Compound & Space group & System & Theory & Result \\
\hline
monoclinic GdNi$_2$B$_2$ (31$\bar{1}$) & C2/c & - & r²SCAN & surface energy σ 1.94 J m⁻² \\
rhombohedral Zr$_2$NiAl$_3$ (0001) & R$\bar{3}$m & spin-restricted & PBEsol & surface energy σ 2.08 J m⁻² \\
cubic Cs$_2$NaTlF$_6$ & Fm$\bar{3}$m & - & HSE06 & computed band gap 5.66 eV \\
cubic Y$_4$AuAl$_{12}$ (100) & Im$\bar{3}$m & - & r²SCAN & surface energy σ 1.28 J m⁻² \\
tetragonal In$_2$SnS (001) & I$\bar{4}$2d & - & r²SCAN & surface energy σ 0.50 J m⁻² \\
monoclinic Si$_2$SeS & P2$_1$/m & - & r²SCAN+rVV10 & mean atomic volume 20.4 A^3/atom \\
ScTiP & P4/nmm & - & r²SCAN & B$_0$ 126 GPa \\
orthorhombic Sr$_3$Fe$_2$O$_7$ & Cmcm & - & r²SCAN & heat of formation -2.43 eV per atom \\